Calculated properties

According to harmonic transition-state theory on rev-vdW-DF2, the elementary step Ir(C2H4)Cl2* + * → IrCl2* + C2H4* on Ir(111) (remark: this method missed its lab check on barriers; a bond is so stretched that an adsorbate may be little more than its pieces) has a 300 °C reverse rate constant per site at unit coverages, log10(k/s⁻¹) of 6.5.